Calculated properties

At the r2SCAN+rVV10 level, the (11-22) surface of Ti2Nb3Mo4 [P-3m1] shows a surface energy of 3.07 J/m2.